First-principles data

## TaN (tantalum mononitride) (P6̄m2), vacancy-mediated migration of Be, on Ta's site, paired with a vacancy of Ta
DFT (r2SCAN) results
remark: this method missed its lab check; a structure wasn't relaxed in its final electronic state
activation energy of diffusion at a fixed vacancy concentration: 1.60 eV

## Al2O3 on As-terminated In0.5Ga0.5As(001), O atom (bonded to 3 Al at 1.82 to 1.90 Å; 2.4 Å from the defect's centre; 3.5 Å into the amorphous Al2O3 from the interface) at an O vacancy (charge 0; 2.8 Å into the amorphous Al2O3 from the interface) in a stack
r2SCAN ΔSCF on HSE06 geometries results
remark: atoms' shifts narrowly missed their lab check; one small model of the interface; the alloy is an ordered stand-in
core-level O 1s binding-energy shift (relative to the mean line inside the amorphous Al2O3 without the defect): 0.41 eV

## 2H-MoS2 (P63/mmc), F on S's site next to N on S's site, 2H polytype, at the measured lattice, charge 0, C3v symmetry, local vibrational mode: the 2nd highest of 3, 2-fold degenerate
hybrid DFT (HSE06) results
harmonic wavenumber: 615 cm-1

## SnSSe (Se-Sn-S from the top) on ZrS₂ in the AbC BcA stacking, sites lettered from the bottom, anions in capitals, strained to a common lattice
HSE06 on r2SCAN+rVV10 geometries results
remark: not checked against measurements
computed band gap: 1.6 eV

## Si vacancy with added 4 H near the interface of HfO2/SiO2 on Si(001), 3.0 Å into the Si from interface 1, the upper (001) face of Si against SiO2
HISS results
remark: one site in one model; shallow levels aren't counted
stable charge across the gap of Si: 0.00 e

## H₂* → 2 H* on Al-terminated RuAl(100) at 5.6 Cl nm⁻² precoverage, 1.07 nm² cell
optB88-vdW//rev-vdW-DF2 results
remark: not checked against measurements; the search may have missed a lower arrangement of the layer
reaction energy (each species adsorbed separately): -0.37 eV

## Sb in place of Si at the CSL interface of tetragonal MoSi₂(110) with body-centered cubic Ta(110), substituting on the most compressed Si site, one solute atom per 1.06 nm², matched at 3:7 surface cells, rotated by 24.7°, Ta strained by 1.4% and -3.1%
DFT (r2SCAN) results
remark: not checked against measurements; an idealized interface, with no sites tried inside the Ta
segregation energy from a substitutional site in bulk MoSi2 (negative if bound): -0.13 eV

## vapor-phase ligand metathesis of Al(CH₃)₂Cl with GeH₄ giving AlH(CH₃)Cl and GeH₃CH₃
PW6B95-D3(BJ)//ωB97X-D3(BJ) results
remark: not checked against measurements
reaction enthalpy at 298 K: 21.2 kJ/mol

## Si–C bond cleavage in the SiC or SiCO cluster model Si(OH)₃-CH₂SiH₃ by HF in aqueous solution, 6 further explicit waters, etchant at 1 mol/L, dissociative path
ωB97M-V/C-PCM//B3LYP-D4 results
remark: this method missed its lab check; the change with temperature is unreliable
log10 of the Eyring rate per bond in s⁻¹ (80 °C, 1 mol/L of etchant): -13.4

## Si₃H₈* + Cl* ⟶ SiH₃SiH₂SiH₂* + HCl* on the mixed Ni-Si termination of NiSi(010) with axes b < a < c
harmonic transition-state theory on RPBE//rev-vdW-DF2 results
remark: an adsorbate has partly split
log10 of the backward rate constant in s⁻¹ (300 °C, per site at unit coverages): 5.5

## β-Si₃N₄(0001), rearranged from the bare surface, with 3 O substituted for 2 N at 5.3 places per nm², 1.50 nm² cell
rev-vdW-DF2//r2SCAN+rVV10 results
remark: a rebuilt layer, which a real surface needn't reach; the slab may be too thin
shift of the vacuum level from the unmodified surface (against the potential deep in the slab): 0.29 eV

## cubic yttrium(III) oxide (Ia3̄), Ge–vacancy complex (Ge_Y–V_O), charge -1, on the Y site with 6 O at 2.25 to 2.33 Å, atom: Ge with 2 O at 1.91 to 1.92 Å and 2 Y at 3.00 to 3.01 Å, part of the defect
r2SCAN ΔSCF results
remark: such values missed their lab check
core-level Ge 2p binding-energy shift (relative to Ge on Y's site at charge +1): -2.89 eV
initial-state part of the Ge 2p shift (relative to Ge on Y's site at charge +1): -1.96 eV
final-state (screening) part of the Ge 2p shift (relative to Ge on Y's site at charge +1): -0.93 eV